GaAl₆As₆Sb [Cm, no. 8], neutral As-on-Al antisite (site 2 of 6), supercell size: 42 atoms, reference: pure elements / PET-OMat-S+D3(BJ) (machine-learned potential) / defect formation energy 1.87 eV